DFT results

formula & symmetry & case & method & remark & result \\
\hline
CaIrB & C2/m & - & PET-OMAD-S (machine-learned potential) & doubtful: it relaxed to a cell whose proportions differ from the given one's by over 8% & average volume per atom 17.3 Å³ per atom \\
CuAsO4 & C2/c & N substituting for O (site 2 of 2), 12.5% N & LC-ωPBE & - & calculated energy of the lowest unoccupied state relative to the highest occupied state 7.620 eV; M_tot per cell 1 μ_B; largest single-site spin moment (m_max) 0.806 μ_B \\
CaLa2RuO6 & P21/c & Sn substituting for Ca, 1 in 4 & r²SCAN & - & lattice constant a 5.667 Å; unit cell dimension b 5.901 Å; c-axis length 9.807 Å; average nearest-neighbor distance at the 6-coordinate dopant site 2.085 Å; per-atom volume change ΔV/V0 -0.770 % \\
trigonal W₂Ta₂SSe₇ & P3m1, no. 156 & Sb substitutional on Se (SbSe) (site 3 of 7), 1 in 21 & HSE06+D3(BJ) & doubtful: it includes the strain energy of another functional's geometry & ΔE_sub 2.44 eV \\